Calculations on Mo₂CoNiSi₂ [R3m, #160] with PET-OMat-S (machine-learned potential) yield an elastic constant C44 of 51.75 GPa, a Poisson's ratio (Hill average) of 0.381, a longitudinal speed of sound in a polycrystal of 5.829 km/s, a transverse speed of sound in a polycrystal of 2.552 km/s and an elastic Debye temperature of 352.9 K.
With r2SCAN, we obtain for the (100) surface of Sc2Ni2In [P4/mbm] (3.5 Å film) a surface energy of 1.5 J/m².